First-principles data

With BEEF-vdW, we obtain for La4Ag2As4SO (Cm) (remark: doubtful: it includes the strain energy of another functional's geometry) an energy of formation of -1.43 eV per atom.
With PBEsol, we obtain for Hf2Ni2Sn (P42/mnm) an energy of formation of -0.61 eV per atom.
Calculations on CaPdAlSi2 (I-4m2) with MACE-MPA-0 (machine-learned potential) yield an energy of formation of -0.63 eV per atom.
With HSE06, we obtain for La6CN2 (P-1) (remark: doubtful: it includes the strain energy of another functional's geometry) an energy of formation of -0.66 eV per atom.